Calculated properties

With GW (G0W0 from PBE), we obtain for BiSbSeTe2 (No. 160) (at 1.5 GPa) (remark: doubtful: the gap is so narrow that the bands may be crossed or inverted) a computed minimum direct band gap of 0.096 eV. Calculations on GaAlCu2O4 (No. 164) with GW (G0W0 from PBE) yield a computed minimum direct band gap of 2.991 eV.